First-principles data

According to DFT-HSE06, a (010)-oriented surface of Mg2PdO4 [Cmmm] (terminated by O over 2 Mg, from the bulk band edges) has a VBM depth below vacuum of 6.78 eV.